| crystal | case | method | remark | result |
|---|---|---|---|---|
| sp²-bonded a-BN with one extra Ni atom | Fermi level at the middle of the band gap | DD-PBE0 on r2SCAN geometries | not checked against measurements; the glass is a bond-switching model | energetically favoured charge state 1 e |
| the reaction MoCl5* → MoCl4* + Cl* on Si-terminated tetragonal MoSi2(112) precovered with 6.5 CH3 per nm² | 1.24 nm² cell | harmonic transition-state theory on rev-vdW-DF2 | this method missed its lab check on clean surfaces' barriers; the layer has a lower arrangement that the search missed; the surface itself rearranges; may include a further rebuilding of the surface; any barrier to entering the layer is left out; may be too fast, as any rise to the separated fragments isn't counted | decadic logarithm of the reactive sticking coefficient at 300 °C in the absence of blocking by the layer 0.0 |
| N2 adsorbate on a clean MgO(100) substrate | intact molecule, surface coverage 0.71 nm^-2 | r2SCAN+rVV10 | - | net atoms-in-molecules (Bader) charge on the adsorbate -0.04 e; adsorption-induced vacuum level shift -0.06 eV |
| the reaction Ir(hfac)(CO)2* → Ir(CO)2* + hfac* on Ir(211) precovered with 7.7 NH per nm² | 1.82 nm² cell, hfac: hexafluoroacetylacetonate | r2SCAN+rVV10//rev-vdW-DF2 | the same calculation in rev-vdW-DF2 missed its lab check on clean surfaces' barriers; the barrier may be far too high, as the path may not begin at the reactant's lowest pose; DFT didn't follow the whole path; it binds differently on the clean surface | difference in gas-referenced transition-state energy between the covered and clean surfaces (covered − clean) 3.40 eV |
| gas-phase dissociative ionization e⁻ + MnCp(CO)(SMe2) → Mn(CO)(SMe2) + Cp⁺ + 2 e⁻ | - | ωB97M-V//ωB97X-D3(BJ) | not checked against measurements; spin-contaminated | thermodynamic threshold energy at 0 K 12.10 eV |
| gaseous CrO2(OEt)2 | name: diethoxodioxochromium | r2SCAN-D4//ωB97X-D3(BJ) | not checked against measurements; the double hybrid and the other functionals disagree | vertical ionization energy 9.89 eV; EA (vertical) 1.21 eV; AEA 2.15 eV; anion VDE 2.77 eV |
| gas-phase ligand exchange between SiHCl(CH3)2 and BH3 to form SiH2ClCH3 and BH2CH3 | - | PBE0-D3(BJ)//ωB97X-D3(BJ) | not checked against measurements | heat of reaction ΔH at 298 K -6.1 kJ mol⁻¹ |
| (Sc, V):Hf0.5Zr0.5O2, antipolar orthorhombic Pbca, Sc/(all cations) = 9.38%, V/(all cations) = 9.38% | fully relaxed Hf13Zr13Sc3V3O64 supercell, one special quasi-random structure | LDA | not checked against measurements | shortest pseudocubic lattice parameter 4.922 Å; intermediate pseudocubic lattice constant 4.984 Å; longest pseudocubic lattice parameter 5.155 Å |